DFT results

| Crystal | Symmetry | Functional | Result |
|---|---|---|---|
| orthorhombic intermetallic NbVCo | Amm2, orthorhombic | PBEsol | bulk modulus K 225 GPa |
| hexagonal GaPtMn | P6_3/mmc, hexagonal | r²SCAN+DMFT at 600 K with a fixed double counting, paramagnetic | DMFT gap in the paramagnetic phase 0.0 eV; largest DMFT instantaneous on-site magnetic moment (z component) 3.78 μ_B; largest long-lived local moment of the paramagnet along a single axis from dynamical mean-field theory 3.64 μ_B |
| cubic Ca2FeH6 (calcium iron hydride) | Fm-3m, cubic | r2SCAN | H2 removal energy averaged over the entire H2 content 1.82 eV per molecule; theoretical gravimetric H2 release capacity 4.26 % |
| monoclinic MnSnP2O8 | C2/m, monoclinic | r²SCAN+U | shear elastic modulus 55 GPa; Young modulus 134 GPa |